Computed values

Crystal & System & Theory & Remark & Energy of the transition state with respect to the separated reactants [eV] & Activation barrier from the adsorbed state [eV] \\
\hline
methylated amorphous SiO2 (a model of SiOCH), with 2.8 Si-CH3 and 1.4 OH per nm² & reaction [C4H12NSi]* + Ru(chd)(CO)3 → [C4H12NSi]Ru(chd)(CO)2* + CO (Ru(chd)(CO)3 = tricarbonyl(1,3-cyclohexadiene)ruthenium) at a full inhibitor layer of bis(dimethylamino)dimethylsilane (bound by SiMe2(NMe2)2 + H* → SiC4H12N* + C2H7N; 0.7 per nm²), 1.45 nm² cell & optB88-vdW//r²SCAN+rVV10 & not checked against measurements; an unconfirmed saddle; one patch of a glass that a learned potential made; the slab may have a lower form & 1.04 & 1.88 \\